Calculated properties

Q: What does DFT-PBEsol give for ordered In₀.₅Ga₀.₂₅Al₀.₂₅Sb₀.₂₅As₀.₇₅ [Pmm2]?
A: The bulk modulus K is 58 GPa.

Task: estimate the DFT-r2SCAN result for a (100)-oriented NbSiAs surface [P4/nmm] (5.2-Å-thick slab).
Answer: work function 4.59 eV